Within DFT (r2SCAN), Sc7La9O24 [P-1, triclinic] is found to have a total magnetic moment per atom of 0.00 μB per atom.
CaBa4O5 [I4, tetragonal] was studied in r2SCAN+rVV10, where its total magnetic moment per atom equals 0.00 μB per atom.
SbAsO4 [P2_1/m, monoclinic] was studied in DFT-PBEsol, where its total magnetic moment per atom equals 0.00 μB per atom.
Within DFT (r2SCAN), PdNiRa2H6 [I4/mmm, tetragonal] is found to have a total magnetic moment per atom of 0.00 μB per atom.
LiLaAsH [P-6m2] was studied in DFT (r2SCAN), where its total magnetic moment per atom equals 0.00 μB per atom.
TiMg2S4 [Cmm2, orthorhombic] was studied in hybrid DFT (HSE06), where its total magnetic moment per atom equals 0.00 μB per atom.
Within rev-vdW-DF2, ReMoWNb [F-43m, cubic] is found to have a total magnetic moment per atom of 0.00 μB per atom.
Zn3SeS2 [Cmc2_1, orthorhombic] was studied in hybrid DFT (HSE06), where its total magnetic moment per atom equals 0.00 μB per atom.
Sn2ScCsO6 [P-31m, trigonal] was studied in r2SCAN+rVV10, where its total magnetic moment per atom equals 0.00 μB per atom.
K5AgBi2 [R-3m] was studied in r2SCAN+rVV10, where its total magnetic moment per atom equals 0.00 μB per atom.
HgK2O2 [I4/mmm, tetragonal] was studied in r2SCAN+rVV10, where its total magnetic moment per atom equals 0.00 μB per atom.
tungsten diselenide (WSe2) [C2/m, monoclinic] was studied in rev-vdW-DF2, where its total magnetic moment per atom equals 0.00 μB per atom.